Simulation summary

1. a shorted capacitor of polar (Pca21) Hf0.5Zr0.5O2 (001) between O-ended RuO2(100) electrodes, 8 cation planes thick, ordered alloy, rutile RuO2 strained to fit the film, abrupt single-domain model, polarization counted from cubic fluorite, with 1/2 O removed for each outermost cation at its top interface, polarized toward the top interface, polarity named as it started, planes counted from the interface that the polarization points away from: r²SCAN+rVV10 (remark: not checked against measurements; the film didn't stay uniform, so its phase and any polarization are only the starting ones; the relaxation didn't fully converge; an electrode reconstructed) mean net Bader charge on the cations of cation layer 1 2.63 e, mean net Bader charge on the cations of cation layer 2 2.67 e, mean net Bader charge on the cations of cation layer 3 2.67 e, mean net Bader charge on the cations of cation layer 4 2.67 e, mean net Bader charge on the cations of cation layer 5 2.67 e, mean net Bader charge on the cations of cation layer 6 2.67 e
2. gas-phase protolysis Cu(dmap)2 + CH3CH(CH3)OH → Cu(CH3CH(CH3)O)(dmap) + Hdmap, Hdmap: 1-dimethylamino-2-propanol, dmap: 1-dimethylamino-2-propoxide: r²SCAN-D4//ωB97X-D3(BJ) (remark: the same calculation in ωB97M-V missed its lab check on activation energies; the saddle lies below the separated products) Δ‡H at 298 K (doublet PES, referenced to separated reactants) -15.6 kJ/mol
3. chlorine-passivated Si(100)-2×1 surface with one chlorine atom on each dimer atom, etch step (*Si)2(*SiCl)SiCl + ClF(g) → (*Si)2SiClF + *SiCl2 (ClF breaking the Si-Si dimer bond), 1.18 nm² cell: HSE06-D3(BJ)//r²SCAN+rVV10 (remark: not checked against measurements) adsorption energy E_ads before reaction (negative = exothermic) -0.16 eV, reaction energy at the most favourable site found (product relative to separated reactants) -3.80 eV
4. polar Pca2₁ HfO2 containing Ca on 6.25% of cation sites together with compensating O-site vacancies on 3.12% of O sites, (111) film at +2% biaxial strain, one quasi-random Hf30Ca2O62 cell, uniform polarization reversal with the polar and spacer layers swapping roles: r²SCAN+rVV10 (remark: not checked against measurements) switching barrier Eb 44.9 meV per formula unit, E_reversed − E_initial (dopants fixed in place) 30.4 meV per formula unit, spontaneous polarisation along c, taken as half the switched charge 38.9 μC/cm², out-of-plane spontaneous polarisation 22.0 μC/cm²